Crystal & Space group & Case & Method & Magnetization M [μB per atom] \\
\hline
L12 Fe3Ga & Pm-3m & -1% uniaxial strain along [110] & SCAN & 1.82 \\